Crystal, Space group, System, Functional, Electron affinity [eV]
CaO₃, -, "(010)-oriented slab, ~9 Å thick, outermost O replaced by S", DFT-PBEsol, 3.91
monoclinic As₃BiSe₆ (010), P2₁/m, slab thickness = 5.7 Å, DFT (LDA), 4.93